Q: What does ωB97M-V//ωB97X-D3(BJ) give for gaseous Ni(OMe)⁺ (triplet, cation of: methoxonickel) (remark: the singlet is spin-contaminated, so the true gap is probably about twice this)?
A: The electronic energy difference (singlet minus triplet) is 0.35 eV.

Task: estimate the r²SCAN+rVV10 result for Mg-Si co-doped wurtzite AlN with 16.7% Mg and 16.7% Si on the cation sites (σ = 0, Al₃₂Mg₈Si₈N₄₈ SQS (one configuration), homogeneous P reversal, wurtzite → h-BN-like → inverted wurtzite) (remark: not checked against measurements).
Answer: polarisation switching barrier 243.5 meV per formula unit, ΔE(reversed − initial), same dopant site occupancy 1.0 meV per formula unit and ½ΔP on switching, c-axis component 134.5 μC/cm²